According to DFT (LDA), a slab cut parallel to the (100) plane of Fe2Pt2Ni5 (roughly 12 angstroms thick, using the ordered phase's crystallographic axes) has a density of states within about 0.2 eV of the Fermi level of 1.188 states/eV per atom, a spin polarisation near the Fermi level of -68.74 % and a largest spin moment on one atom of 2.694 μB.
At the DFT-r2SCAN level, the (0001) face of Cu2Sn3 [R-3c] (7.9 Å slab) (remark: doubtful) shows a density of states within about 0.2 eV of the Fermi level of 0.569 states/eV per atom.